Crystal & Symmetry & Case & experiment & Theory & Remark & Electron effective mass m* [m0] \\
\hline
Cs2Cd2Cl3Br3 & Pmm2 & - & - & PBEsol & - & 0.19 \\
Bi2S3 & Pnma & on the lattice of Bi2Se3 & - & RPBE & - & 0.39 \\
HfSnO4 & P21/m & - & - & PBEsol & - & 0.42 \\
KAlHf2O6 & Amm2 & - & - & r2SCAN & - & 0.57 \\
InGaS2 & P-6m2 & +2% biaxial strain in the (0001) plane & - & PBE+D3(BJ) & - & 0.14 \\
ordered BeZnSe0.5S0.5Te & P3m1 & - & - & PBEsol & - & 0.25 \\
PAsO4 & Pnma & -1% biaxial strain in the (100) plane & - & LDA & - & 1.19 \\
GeSi2N4 & Pm & -3.6% biaxial strain in the (100) plane, other dimensions held & - & PBEsol & - & 0.82 \\
Rb2PbO3 & Cmcm & - & - & r2SCAN & - & 0.47 \\
YSc2In3N6 & P3m1 & +1% biaxial strain in the (0001) plane & - & PBEsol & - & 0.52 \\
La2O2Se & P-3m1 & - & - & TPSS & doubtful & 0.87 \\
GeO & - & sheet & - & GLLB-SC & - & 0.57 \\
YGa5N6 & P-3m1 & - & - & r2SCAN & - & 0.28 \\
PbHgS2 & R3m & - & - & LDA & - & 0.18 \\
Sc2InAl3N6 & Cm & - & - & TPSS & - & 0.58 \\
GeSiO4 & C2 & -1.5% uniaxial strain along [001], other dimensions held & - & PBEsol & - & 0.63 \\
In3PAs2 & I-4m2 & - & - & r2SCAN & - & 0.03 \\
Al3PAs2 & P3m1 & - & - & PBE & - & 0.33 \\
ordered ZnSe0.5Te0.5 & P3m1 & - & - & rSCAN & - & 0.14 \\
4H-SiC & - & +1% biaxial strain in the (0001) plane & unstrained SiC (4H, P63mc): electron mass 0.36 m_e (300 K) & PBE & - & 0.35 \\
ordered Ge0.25Si0.75O2 & C2 & +1.6% uniaxial strain along [010] & - & r2SCAN & - & 0.58 \\
InSc3O6 & Cm & - & - & PBEsol & - & 0.64 \\
ordered LiTa0.5Nb0.5O3 & C2 & +2% uniaxial strain along [010] & - & PBEsol & - & 2.07 \\
InGa5N6 & Cm & - & - & r2SCAN & - & 0.15 \\